Calculated properties

With LDA (VWN), we obtain for a sheet of CdI2-type MgI2 in P-3m1 (1 layer) a hole effective mass mh* harmonically averaged over directions of 0.578 m0.